Q: What does HSE06 ΔSCF on r2SCAN geometries give for an O atom (neighbours Zn at 1.90 Å (which has 4 O), Zn at 1.91 Å (5 O), In at 2.01 Å (4 O); 1.8 Å from the defect) at an O vacancy with one H 4.0 Å away (charge -1; as H on metal; the missing O was bonded to 2 In and 2 Zn; the metals nearest to the vacant site are Ga at 1.6 Å, In at 1.6 Å, Zn at 2.1 Å, Ga at 3.2 Å and Zn at 3.4 Å) in amorphous In-Ga-Zn-O (In:Ga:Zn = 3:1:1) (remark: not checked against measurements; a learned potential made the glass; it may ionize in a larger cell; metals trap two of the electrons, and in HSE06 such forms are almost never as stable as charge +1; without the cell's charged background, about 0.2 eV higher per unit of positive charge)?
A: The O 1s binding energy relative to the average for oxygen in the defect-free film is -1.44 eV.

Task: estimate the PBEsol ΔSCF on r2SCAN geometries result for a Zn–Zr defect pair (ZnGa–ZrGa) in β-Ga2O3 (No. 12) (charge 0, on the Ga site with 6 O at 1.94 to 2.07 Å, atom: O with 1 Ga at 1.83 Å, 1 Zr at 1.97 Å and 1 Zn at 2.09 Å, 2.0 Å from the defect) (remark: such values missed their lab check).
Answer: O 1s binding energy shift with respect to the corresponding site in the pristine bulk -0.07 eV and O 1s core-level binding energy shift relative to the average over O sites in the perfect crystal -0.29 eV